Computed values

V_Ga close to the interface of amorphous Al2O3 deposited on amorphous InGa3Zn2O8, 2.2 Å into the amorphous InGa3Zn2O8 from interface 1; HSE06 (remark: one site in one model; shallow levels aren't counted; the defect moves or rebonds away from this site; includes a wider rearrangement of the stack); thermodynamically stable charge state with E_F at the valence band maximum of amorphous InGa3Zn2O8: 2 e; stable charge state with the Fermi level at the conduction band minimum of a-InGa3Zn2O8: -3 e
a Ga vacancy with added 3 H near the interface of amorphous HfO2 on amorphous InGa3Zn2O8, 3.0 Å into the amorphous InGa3Zn2O8 from interface 1; r2SCAN (remark: one site in one model; shallow levels aren't counted; includes a wider rearrangement of the stack); thermodynamically stable charge state with E_F at the valence band maximum of amorphous InGa3Zn2O8: 3 e; stable charge state with the Fermi level at the conduction band minimum of a-InGa3Zn2O8: 0.00 e